amorphous Si$_{3}$N$_{4}$ with 4.3 NH$_{2}$ and 4.3 NH per 100 Å² of surface, reaction NH2* + FC6H4NH2 → C6H5FN* + NH3, lateral cell area: 1.16 nm² by ωB97M-V//r2SCAN+rVV10 (remark: r2SCAN+rVV10 missed its lab check on barriers; its edge-sharing tetrahedra may be unusually reactive; one patch of a glass that a learned potential made; the slab has a lower form) -> transition-state energy (relative to the separated reactants) 1.02 eV
FSG (SiOF) with 7 at.% F (modeled as Si$_{36}$F$_{8}$O$_{68}$), reaction Si-F + H2O → Si-OH + HF of one molecule with one Si-F bond, single site chosen for low product energy, bond length: 1.58 Å, attacked Si coordination: 1 F + 3 O, leaving F coordination: 1 Si by r2SCAN on r2SCAN+rVV10 geometries (remark: barely checked against measurements; the glass is a bond-switching model; probably about 0.2 eV too low, to judge by coupled cluster on molecules) -> transition-state energy (relative to the free gas and the empty glass) 1.15 eV, activation barrier (from the molecule's lowest state beside the bond) 1.54 eV
hydrogenated amorphous silicon carbonitride (SiCN:H) with 39% H (modelled as Si36N22C28H54), reaction Si-H + CH3OH → Si-OCH3 + H2 of one molecule with one Si-H bond, at one 1.49 Å bond picked for a low product, with the attacked Si bonded to 1 H, 1 N and 2 C, and the leaving H to 1 Si by r2SCAN on r2SCAN+rVV10 geometries (remark: barely checked against measurements; the glass is a bond-switching model; probably about 0.2 eV too low, to judge by coupled cluster on molecules) -> transition-state energy (relative to the free gas and the empty glass) 1.49 eV, activation barrier (from the molecule's lowest state beside the bond) 1.79 eV
hydrogenated amorphous silicon carbide (SiC:H) with 42% H (modelled as Si40C44H60), reaction Si-H + H2 → Si-H + H2 of one molecule with one Si-H bond, mean over 3 typical bonds by r2SCAN+rVV10 (remark: barely checked against measurements; the glass is a bond-switching model; probably about 0.2 eV too low, to judge by coupled cluster on molecules) -> transition-state energy (relative to the free gas and the empty glass) 2.68 eV, activation barrier (from the molecule's lowest state beside the bond) 2.53 eV
InGaZnO$_{4}$ (amorphous), reaction Ga-O + H2 → Ga-H + H-O of one molecule with one Ga-O bond, single site chosen for a low-energy product: bond length 1.84 Å, Ga under attack bound to 4 O, departing O bound to 2 Ga and 1 Zn with angles of 89° and 96° to that bond by r2SCAN on r2SCAN+rVV10 geometries (remark: barely checked against measurements; a learned potential made the glass; probably about 0.2 eV too low, to judge by coupled cluster on molecules; the search is unsure in glasses with a metal; reducing the cations instead may be far more favourable; leaves out any barrier to the bond's final parting) -> transition-state energy (relative to the free gas and the empty glass) 1.72 eV, activation barrier (from the molecule's lowest state beside the bond) 0.69 eV
MgSiO$_{3}$ (amorphous), reaction Mg-O + HF → Mg-F + H-O of one molecule with one Mg-O bond, at one 3.05 Å bond picked as typical, with the attacked Mg bonded to 5 O, and the leaving O to 2 Si at angles of 77° and 149° to the bond by PBE0-D3(BJ) on r2SCAN+rVV10 geometries (remark: barely checked against measurements; a learned potential made the glass; other bonds change too; probably about 0.2 eV too low, to judge by coupled cluster on molecules; the search is unsure in glasses with a metal; the attacked bond doesn't fully break; counted from a lower form of the glass) -> transition-state energy (relative to the free gas and the empty glass) 0.63 eV
clean (0001) facet of Ru, reaction Ru(EtCp)2 → C14H17Ru* + H* (by C-H scission; Ru(EtCp)2 = bis(ethylcyclopentadienyl)ruthenium) at a full inhibitor layer of N,N-dimethylaniline (bound by PhNMe2 → C8H10N* + ½ H2; 1.9 per nm²), less one molecule per cell,, lateral cell area: 1.57 nm² by rev-vdW-DF2//r2SCAN+rVV10 (remark: not checked against measurements; from a constrained structure, not a true saddle) -> transition-state energy (relative to the separated reactants) -0.86 eV, shift of the transition-state energy by the inhibitor (inhibited less uninhibited surface, each at its best site) 0.97 eV
a-Al$_{2}$O$_{3}$ (7.2 OH/nm²), reaction O-H* + MoCl5 → O-MoCl4* + HCl at a full inhibitor layer of dichlorodimethylsilane (bound by SiMe2Cl2 + H* → SiC2H6Cl* + HCl; 3.6 per nm²), lateral cell area: 1.11 nm² by optB88-vdW//r2SCAN+rVV10 (remark: not checked against measurements; from a constrained structure, not a true saddle; one patch of a glass that a learned potential made; the slab has a lower form) -> transition-state energy (relative to the separated reactants) 4.09 eV, activation barrier (from the adsorbed state) 4.75 eV, shift of the transition-state energy by the inhibitor (inhibited less uninhibited surface, each at its best site) 5.32 eV